First-principles data

| compound | case | functional | remark | IR intensity per cell from the dynamic dipole normal to the surface [km/mol] |
|---|---|---|---|---|
| hydroxylated α-cristobalite SiO2(101) (single silanols, 4.9 OH/nm²) | band of the symmetric C-H stretch of CH3 bonded to N (6 modes per cell) at the reacting site before the step O-Mo(NMe2)3* → O-MoH(NMe2)2* + MeN=CH2 (earlier: Mo(NMe2)4 binds at O-H and loses NMe2 as HNMe2), cell area 1.6 nm² | rev-vdW-DF2 | not checked against measurements | 72 |
| Si(001)-2x1 with a chemisorbed H layer | band of the antisymmetric stretch of H bonded to two Si (one mode per cell) at the reacting site after the step H* + H* → H2(g) (with both atoms from the first of two neighbouring top atoms that aren't dimerised (SiH-H and SiH-H); each site atom also has an outer H), cell area 2.4 nm² | r2SCAN+rVV10 | not checked against measurements; the product may have lower forms | 7.1 |